* WGeO4 (P2/c, monoclinic): DFT-r2SCAN total energy with respect to the Pnna structure 77.33 meV/atom